Crystal, Space group, System, Theory, Result
Sn4PdRhCa2, Amm2, "neutral Sn_Pd center, simulation box of 32 atoms", DFT (r2SCAN), density of states within about 0.4 eV of the Fermi level 0.360 states/eV per atom
BaAs2Te2Se6, P-1, "(110) surface, 4.3 Å film", PET-OMat-S (machine-learned potential), surface energy 0.12 J/m²